DFT results

1. silicon, Y substitutional, net charge +1, off-centre Y in the optimised geometry: r2SCAN (remark: rough, as its electronic state depends on the k-points) distance r(Y–Si) to the 2 nearest Si atoms adjacent to Y or to its site before relaxation 2.69 angstrom, distance r(Y–Si) to the 3rd–4th nearest Si (counting atoms neighbouring Y or its initial position) 2.85 angstrom